{"formula": "P21/c CaTiSiO5(100) on P63/mmc K3P(10-11)", "xc": "r²SCAN+rVV10", "work of separation [J/m^2]": 0.63, "minimum atom–atom distance between film and substrate [Å]": 2.53, "dipole-induced potential shift at the interface [eV]": 2.09}